Simulation summary

[r²SCAN] W2Ni5Pt (space group P-4m2), far pair: binding energy Eb of the defect pair (negative for attraction) = 0.027 eV
[PET-OMat-S (machine-learned potential)] Ta4CdRh11 (space group P4/mmm, #123), intermediate defect pair: binding energy Eb of the defect pair (negative for attraction) = -0.017 eV
[HSE06+D3(BJ)] Cu2As2ClF9 (space group P1, #1), pair in the close arrangement (remark: not the ground state; doubtful: it includes the strain energy of another functional's geometry): binding energy Eb of the defect pair (negative for attraction) = -0.027 eV
[HSE] Ge9S9AsSe8, free-standing 2D crystal, intermediate defect pair (remark: doubtful: it includes the strain energy of another functional's geometry): binding energy Eb of the defect pair (negative for attraction) = -0.917 eV
[PET-OMAD-S (machine-learned potential)] WAu9Sn2 (space group P1, #1), pair in the close arrangement: binding energy Eb of the defect pair (negative for attraction) = -1.308 eV
[HSE] Re3Cl8F (space group P1, #1), pair in the close arrangement (remark: doubtful: it includes the strain energy of another functional's geometry): binding energy Eb of the defect pair (negative for attraction) = -0.362 eV
[optB88-vdW] W8Ge2GaSi13 (space group Cm, #8), intermediate defect pair (remark: doubtful: it includes the strain energy of another functional's geometry): binding energy Eb of the defect pair (negative for attraction) = 0.219 eV
[r²SCAN] Ni8PtSi3 (space group P1, #1), large pair separation (remark: doubtful: the cells may differ in a second way, such as a distortion that only some of them made, so their differences needn't come from the stated change): binding energy Eb of the defect pair (negative for attraction) = -0.250 eV
[r²SCAN] In4Al7GeAs10Sb2 (space group P3m1, #156), intermediate defect pair (remark: doubtful: the reference from which the result counts may be unsound): binding energy Eb of the defect pair (negative for attraction) = -0.052 eV
[B1WC] AlZn7S5Te3 (space group P1, #1), pair in the close arrangement (remark: doubtful: it includes the strain energy of another functional's geometry): binding energy Eb of the defect pair (negative for attraction) = -0.893 eV
[r2SCAN+rVV10] ScIn5CN5 (space group P1), far pair (remark: doubtful: it includes the strain energy of another functional's geometry): binding energy Eb of the defect pair (negative for attraction) = -0.575 eV
[r²SCAN] Y9Sn3PTe5 (space group C2), close pair (remark: doubtful: the reference from which the result counts may be unsound): binding energy Eb of the defect pair (negative for attraction) = 0.022 eV